DFT results

Calculations on a loss peak (mostly the symmetric N-H stretch of weakly hydrogen-bonded NH2 bonded to Si) in the infrared difference spectrum (after less before, reacting groups only, field normal to the surface, 20 cm-1 line width) of the step N-H* + HfCl4 → N-HfCl3* + HCl on alpha-cristobalite SiO2 (101) surface carrying 4.9 × 10¹⁴ NH2/cm² (lateral cell size 1.6 nm²) with r²SCAN+rVV10 (remark: not checked against measurements; one of several forms of this termination; the product may have lower forms) yield a per-cell reduction in infrared intensity IIR, from peak height as a single-line equivalent of 17 km/mol.